At the r2SCAN level, Ga₄Co₅Mo (P4/mmm) shows a volume magnetization μ0M of 0.005 T and a P(EF) of 3 %.

According to r2SCAN, Mg₄La₃Ca (Pmmm) has an interband imaginary permittivity ε″ at 0.5 eV of 66, an interband imaginary permittivity ε″ at 0.75 eV of 44, an interband imaginary permittivity ε″ at 1 eV of 36, an interband imaginary permittivity ε″ at 1.25 eV of 30, an interband imaginary permittivity ε″ at 1.5 eV of 23 and an interband imaginary permittivity ε″ at 2 eV of 16.